DFT results

Task: estimate the r²SCAN molecular dynamics result for the recoil ejection of SiF from the surface of a-Si3N4 with F and NH (rearranged structure) (kick along the outward normal to the group SiF as a whole, which has 3 Si-N bonds to the surface and whose Si lies 1.49 Å below the highest atom, 1.16 nm² cell at 0 K, one trajectory after a recoil of 16.52 eV) (remark: a learned potential made the glass).
Answer: net rise of the SiF over the first 6.61 fs 0.53 Å, net rise of the SiF over the first 13.58 fs 1.02 Å, net rise of the SiF over the first 22.93 fs 1.54 Å, net rise of the SiF over the first 33.41 fs 2.01 Å, net rise of the SiF over the first 46.91 fs 2.52 Å and net rise of the SiF over the first 63.41 fs 3.04 Å

Task: estimate the r²SCAN molecular dynamics result for the recoil ejection of SiF from the surface of fluorine-terminated silicon (100) in the 2×1 reconstruction (one F at each end of every dimer) (kick along the outward normal to the group SiF as a whole, which has 3 Si-Si bonds to the surface and whose Si lies 1.51 Å below the highest atom, 1.18 nm² cell at 0 K, one trajectory after a recoil of 8.553 eV).
Answer: net rise of the SiF over the first 101.93 fs 3.56 Å and net rise of the SiF over the first 124.7 fs 4.04 Å